DFT results

Rb2U3O10 [I4/mmm] by r2SCAN -> density ρ 7.55 g/cm³, energy above the lowest-energy combination of other phases 146 meV/atom, cohesive energy of the solid 6.05 eV/atom